First-principles data

GaN(0001) at 3 F per 4 top-layer Ga, in which 1.0 N atoms per nm² have each been replaced by 3 F, reaction N(surface) + 3 HF(g) → 3 F(surface) + NH3(g), 1.05 nm² surface cell
functional: r²SCAN+rVV10
remark: not checked against measurements; a rebuilt layer, which a real surface needn't reach; the polar slab has an unscreened field
mean reaction energy (from zero up to this coverage): -3.36 eV

InGaZnO4 (R3m) with Sc on 11.1% of the Zn sites (1.4×10²¹ cm⁻³), crystal with Ga and Zn in separate layers, periodic array of neutral dopants, at the undoped r2SCAN lattice, no spin-orbit coupling
functional: TASK on r²SCAN geometries
remark: the same calculation in HSE06 missed its lab check
computed change in the band gap (undoped host with as many electrons in jellium): -0.034 eV
rise of the absorption edge (undoped host with as many electrons in jellium): 1.243 eV
optical effective mass (undoped host with as many electrons in jellium): 0.473 m_e
unscreened plasma energy (undoped host with as many electrons in jellium): 1.99 eV

(21-31) twin in hcp Ru with Ag atoms at the boundary, substitutional solute on the Ru site, 3.21 atoms nm⁻²
functional: r2SCAN
shortest Ag-Ru distance: 2.69 Å
Bader charge of the Ag solute: -0.10 e
expansion normal to the boundary, relative to the clean one: 0.14 Å

α-cristobalite SiO2(101) with 4.9 single silanols per nm², reaction O-Sn(NMe2)3* + N2H4 → O-Sn(NMe2)2(NHNH2)* + HNMe2 (co-reactant's ligand exchange; following O-H* + Sn(NMe2)4 → O-Sn(NMe2)3* + HNMe2; the grafted Sn is bonded to one O of the surface), 1.63 nm² cell
functional: HSE06-D3(BJ)//r²SCAN+rVV10
remark: not checked against measurements
adsorption energy before reaction (negative if bound): -0.78 eV
reaction energy (from the separated reactants to the separated products): -0.10 eV
reaction energy (from the separated reactants to the separated products, at the best site found): -0.20 eV
reaction energy (from the separated reactants to the adsorbed products, before desorption): -0.71 eV
desorption energy of the gaseous product: 0.61 eV

ZnEt2 adsorbed on GaAs(100)-(2×2), ending in As dimers with one H each, intact molecule, surface coverage 0.78 nm^-2
functional: r²SCAN+rVV10
net Bader charge on the adsorbate: -0.04 e
vacuum level shift on adsorption: -0.08 eV

solid Al(C13H30N3S)(Me)2 (C13H30N3S has SMILES CC(C)(C)N=S(C)(=NC(C)(C)C)[N-]C(C)(C)C), molecular solid, space group P21/c, 8 f.u. per primitive cell, ordered approximation to the disordered crystal
functional: rev-vdW-DF2
remark: this method missed its lab check on differences between like compounds; this functional's sublimation energies depend on the pseudopotentials
static sublimation energy (no vibrations): 112.0 kJ/mol
sublimation enthalpy at 298 K (estimated as the static energy minus 2RT): 107.1 kJ/mol
energy to separate the crystal into unrelaxed molecules: 117.0 kJ/mol
energy change of a free molecule on relaxing from its shape in the crystal: -5.0 kJ/mol

otherwise H-covered Si(110), band of the bend of SiH bonded to three Si (the higher in wavenumber of 2 such; one mode per cell) at the reacting site after the step Si2H6(g) → SiH3* + SiH3* (at two bonded surface atoms (bare Si and bare Ge)), 1.3 nm² cell
functional: r²SCAN+rVV10
remark: not checked against measurements; the product may have lower forms
infrared intensity (per cell, field normal to the surface): 0.0 km/mol

CH<sub>3</sub>CCCCH<sub>2</sub>* → CH<sub>3</sub>CC* + CH<sub>2</sub>C* on the Al/Rh-terminated RhAl(110) surface with 15.8 preadsorbed Al atoms/nm², surface cell area 1.01 nm²
functional: harmonic transition-state theory on r²SCAN+rVV10//rev-vdW-DF2
remark: the same calculation in rev-vdW-DF2 missed its lab check on clean surfaces' barriers; the surface itself rearranges; only an estimate, as no saddle converged
log10 of the forward rate constant in s⁻¹ (200 °C): 4.2
log10 of the forward rate constant in s⁻¹ (300 °C): 5.7
log10 of the forward rate constant in s⁻¹ (400 °C): 6.8
log10 of the backward rate constant in s⁻¹ (300 °C, per site at unit coverages): 4.5

Al(Me-amd) adsorbed on Al-terminated Ni2Al3(10-11), Me-amd: N,N'-dimethylacetamidinate
functional: RPBE//rev-vdW-DF2
remark: the same calculation in rev-vdW-DF2 missed its lab check
formation energy (against Al(s), CH4(g), NH3(g) and H2(g)): 4.55 eV

h-boron nitride (P6<sub>3</sub>/mmc), boron–carbon complex (BN–CN), at the measured lattice, charge 0, spin 1/2, about C1 symmetry, nucleus: C with 4 B at 1.50 to 1.87 Å, part of the defect, 1.87 Å from the atom with the most spin
functional: r²SCAN on HSE06 geometries
net spin on the atom (in its Voronoi cell): 0.079 electrons

adsorbed Al(CH<sub>3</sub>)<sub>2</sub>Cl on Al-terminated Al<sub>3</sub>Ti(110) carrying 15.0 pre-adsorbed F per nm², surface cell area 1.4 nm²
functional: rev-vdW-DF2
remark: the surface itself rearranges; the layer rearranges into a higher form than its reference, and a lower one may exist; the layer has a lower arrangement that the search missed; may include a further rebuilding of the surface
net Bader charge on the adsorbate: 0.10 e
work function change on adsorption: -0.29 eV
highest harmonic wavenumber of the adsorbate: 3012 cm-1

cubic C (carbon) (Fd-3m), boron–carbon complex (B<sub>C</sub>–C<sub>i</sub>), charge 0, spin 1/2, about Cs symmetry, nucleus: C with 4 C at 1.49 to 1.56 Å, 2.13 Å from the atom with the most spin, mean of 2 alike
functional: DD-PBE0 on HSE06 geometries
isotropic ¹³C hyperfine coupling a: 46.7 MHz
axial ¹³C hyperfine coupling b (A∥ = a + 2b): 4.23 MHz
net spin on the atom (in its Voronoi cell): 0.036 electrons

interstitial H in a-InGaZnO<sub>4</sub> cooled at a rate of 3 K ps⁻¹, OH species in charge state +1, O–Ga bond length 1.95 Å, O–In bond length 2.12 Å, nonbonded H···O 1.82 Å to the next O
functional: r2SCAN
remark: a learned potential made the glass; this method's wavenumbers just missed their lab check
harmonic O-H stretch wavenumber: 3388 cm-1
O-H bond length: 0.982 Å
Bader charge of H: 0.61 e

non-crystalline In-Ga oxide of metal composition In:Ga = 2:1, O atom (bonded to 1 In and 3 Ga; 3.63 Å from the defect) at interstitial H (charge +1; as a hydroxyl; nearest metals In at 2.3 Å, In at 2.6 Å, In at 2.7 Å, In at 2.7 Å and Ga at 3.0 Å)
functional: r2SCAN
remark: not checked against measurements; a learned potential made the glass; without the cell's charged background, about 0.2 eV higher per unit of positive charge; with the core hole its sign may differ
initial-state O 1s binding-energy shift (relative to its element's mean in the defect-free film): 0.74 eV
initial-state O 1s binding-energy shift (relative to the same atom without the defect): 0.01 eV

the reaction Co(acac)* → Co(CH3C(O)CC(CH3)O)* + H* on Co/Si-terminated CoSi2(110), acac: acetylacetonate
functional: rev-vdW-DF2
remark: the surface itself rearranges; DFT didn't follow the whole path
C-H distance in the transition state (breaking bond): 1.11 Å
magnitude of the transition state's imaginary frequency (rigid slab): 279 cm-1
net Bader charge on the adsorbate in the transition state: -1.35 e
zero-point correction to the forward barrier: -0.06 eV

bare, unpassivated (001) surface of the C54 polymorph of TiSi<sub>2</sub>, surface Ti atom (bonded to H and 7 Si, and to Si of the adsorbate; 0.1 Å above the adsorbate-free surface's top heavy atom) beside intact adsorbed SiH3Cl, surface coverage 0.64 nm⁻²
functional: PBEsol ΔSCF on r²SCAN+rVV10 geometries
remark: its lab check passed, but had no case like this; the thin slab distorts; the surface is metastable, as it has a lower form; at best metastable, as a reacted form is lower
core-level Ti 2p3/2 binding-energy shift (relative to the substrate's own line): 0.47 eV

gas-phase proton-transfer reaction MoBr<sub>4</sub> + HCOOH → Mo(HCOO)Br<sub>3</sub> + HBr
functional: ωB97M-V//ωB97X-D3(BJ)
Eckart tunneling factor at the highest transition state (100 °C): 1
Eckart tunneling factor at the highest transition state (200 °C): 1
Eckart tunneling factor at the highest transition state (300 °C): 1
Eckart tunneling factor at the highest transition state (400 °C): 1

amorphous In-Ga-Zn oxide (In:Ga:Zn = 5:1:6), O atom (bonded to 2 In and 1 Zn; 3.59 Å from the defect) at an O vacancy (charge 0; the missing O was bonded to 1 In and 3 Zn; nearest metals In at 1.8 Å, Zn at 1.9 Å, Zn at 2.1 Å, Zn at 2.7 Å and Zn at 3.7 Å)
functional: HSE06 on r²SCAN geometries
remark: such values missed their lab check; a learned potential made the glass
quadrupole coupling C_Q of ¹⁷O: 3.63 MHz

the reaction Ir(C2H4)2(Cp)* → Ir(cyclo[CCHCHCHCH])(C2H4)2* + H* on Ir(211) precovered with 1.6 (Cp) per nm², 1.82 nm² cell
functional: harmonic transition-state theory on r²SCAN+rVV10//rev-vdW-DF2
remark: the same calculation in rev-vdW-DF2 missed its lab check on clean surfaces' barriers; an adsorbate's ring lies on the surface, and has nearly left its metal; may be too fast, as any rise to the separated fragments isn't counted
log10 of the forward rate constant in s⁻¹ (200 °C): 11.2
log10 of the forward rate constant in s⁻¹ (300 °C): 11.6
log10 of the forward rate constant in s⁻¹ (400 °C): 11.8

Cu self-diffusion along the coincidence interface of Cu(111) with O-terminated α-Al2O3(0001), periodic interface cell with 13:4 surface cells, 13.9° between the lattices, Al<sub>2</sub>O<sub>3</sub> strain -4.2% × -4.2%
functional: r2SCAN
remark: this method missed its lab check; an idealized interface; may depend on the cell's width; not relaxed in its magnetic state
formation energy of the Cu vacancy: 0.60 eV
formation energy of the Cu self-interstitial: 1.43 eV

non-crystalline Ga-Zn oxide of metal composition Ga:Zn = 5:1, Ga atom (bonded to 4 O; 3.00 Å from the defect) at an O vacancy (charge +2; the missing O was bonded to 3 Ga; nearest metals Ga at 2.3 Å, Ga at 2.3 Å, Ga at 2.9 Å, Ga at 3.0 Å and Zn at 3.3 Å)
functional: r2SCAN
remark: such values missed their lab check; a learned potential made the glass; includes a lasting rearrangement of the glass
quadrupole coupling C_Q of ⁷¹Ga: -16.0 MHz
field-gradient asymmetry η: 0.81

non-crystalline Ga-Zn oxide of metal composition Ga:Zn = 2:1, O atom (bonded to 2 Ga and 1 Zn; 3.90 Å from the defect) at interstitial H (charge -1; as a hydroxyl; nearest metals Ga at 2.4 Å, Zn at 2.4 Å, Zn at 2.5 Å, Ga at 3.0 Å and Ga at 3.4 Å)
functional: LAK on r²SCAN geometries
remark: such values missed their lab check; a learned potential made the glass; metals trap two of the electrons; includes a lasting rearrangement of the glass
quadrupole coupling C_Q of ¹⁷O: 5.68 MHz

N<sub>2</sub>O* → N<sub>2</sub>* + O* on Rh(111) precovered with 9.9 O/nm², surface cell area 1.01 nm²
functional: optB88-vdW//rev-vdW-DF2
remark: not checked against measurements; the layer rearranges into a higher form than its reference, and a lower one may exist; the search may have missed a lower arrangement of the layer
reaction energy (each species adsorbed separately): -1.24 eV

clean monoclinic HfO<sub>2</sub>(001) slab, Ti atom (bonded to 4 Cl, and to O of the surface) of intact adsorbed TiCl4, surface coverage 0.95 nm⁻²
functional: PBEsol ΔSCF on r²SCAN+rVV10 geometries
remark: not checked against measurements; the surface is metastable, as it has a lower form; at best metastable, as a reacted form is lower; less sure, as electrons probably drifted into a level that the hole pulls down; less sure for a transition metal in a compound
core-level Ti 2p3/2 binding-energy shift (relative to Ti bonded to 4 Cl in gaseous TiCl4): -1.49 eV

Si-Si bond of the silicon native-oxide cluster model SiH(OSiH<sub>3</sub>)<sub>2</sub>-SiH<sub>3</sub> undergoing oxidation by H<sub>2</sub>O<sub>2</sub> plus HCl in aqueous solution, 3 additional explicit waters, 1 M preassociated etchant, alternative (not the lowest) path, multistep oxidation
functional: ωB97M-V/SMD//B3LYP-D4
remark: this method missed its lab check
Gibbs energy barrier at 25 °C (largest rise from the reactants or any minimum reached first): 121.5 kJ/mol

diamond:Sb (Fd-3m host, 1.56% Sb occupancy of the C sites, 2.8×10²¹ dopants per cm³), neutral dopants in a periodic supercell, undoped r2SCAN lattice parameters, without SOC
functional: HSE06 on r²SCAN geometries
remark: not checked against measurements
band velocity relative to the undoped band's (corrected for the array's band folding, at the Fermi surface): 0.98
spectral weight kept by the unfolded band (at the Fermi surface): 81 %
share of the band on Sb (at the Fermi surface): 12 %
share of the band on the replaced atom before doping (at the Fermi surface): 1.6 %

breakdown of Hf(NH<sub>3</sub>)Cl<sub>3</sub> already adsorbed on Hf/N-terminated HfN(100) into HfCl<sub>3</sub>* and NH<sub>3</sub>*
functional: RPBE//rev-vdW-DF2
remark: this method puts whole depositions too far uphill
reaction energy (each species adsorbed separately): 0.24 eV

adsorbate-free Mo(110), surface Mo atom (bonded to H and 10 Mo, and to Si of the adsorbate; level with the adsorbate-free surface's top heavy atom; one of 2 alike) beside reacted SiH3Cl (split into SiH2 (on Mo), H (on Mo) and Cl (on Mo)), surface coverage 0.89 nm⁻²
functional: PBEsol ΔSCF on r²SCAN+rVV10 geometries
remark: its lab check passed, but had no case like this; other products may be lower
core-level Mo 3d5/2 binding energy (from the Fermi level, calibrated to one measured line): 227.61 eV
core-level Mo 3d5/2 binding-energy shift (relative to the substrate's own line): -0.29 eV

a-InGaZnO (In:Ga:Zn = 3:1:1), Zn atom (bonded to 3 O at 1.88 to 1.93 Å), quenched, defect-free, sample ID 6
functional: LAK on r²SCAN geometries
remark: such values missed their lab check; a learned potential made the glass
quadrupole coupling C_Q of ⁶⁷Zn: 51.9 MHz

beta-gallium(III) oxide (C2/m), substitutional strontium on the gallium site (SrGa), charge +1, spin 1, on the Ga site with 6 O at a mean 2.00 Å, about Cs symmetry, nucleus: Ga with 6 O at 1.93 to 2.07 Å, 2.07 Å from the atom with the most spin, mean of 2 alike
functional: r²SCAN on HSE06 geometries
remark: a lower, rearranged state exists; the isotropic part lacks core polarization; in a test radical the isotropic part was over 25% off the all-electron value
isotropic ⁶⁹Ga hyperfine coupling a: -18.0 MHz
axial ⁶⁹Ga hyperfine coupling b (A∥ = a + 2b): 0.21 MHz

interstitial O atom close to the interface of amorphous HfO<sub>2</sub> with single-layer WS<sub>2</sub>, 0.1 Å into the monolayer WS2 from interface 1, bonded to 1 S at charge 0, bonded to 1 H + 1 Hf at charge -2
functional: r²SCAN+rVV10
remark: one site in one model; a metastable level in HSE06; its depth differs with its charge; the same calculation in HSE06 missed its lab check
transition level above valence band of monolayer WS2 (0/-1): 1.56 eV

hydroxyl-covered (0001) face of alpha-Al<sub>2</sub>O<sub>3</sub> with 15.3 bridged OH groups/nm², band of the Hf-O stretch of O bonded to two Al and Hf (mixed with the Al-O stretch of O bonded to two Al and Hf; one mode per cell) at the reacting site after the step O-HfCl3* + H2O → O-HfCl2(OH)* + HCl (earlier: HfCl4 binds at O-H and loses Cl as HCl), cell area 1.4 nm²
functional: r²SCAN+rVV10
remark: such values missed their lab check in r2SCAN+rVV10; the product may have lower forms
harmonic wavenumber: 772 cm-1
harmonic wavenumber with D in place of H: 767 cm-1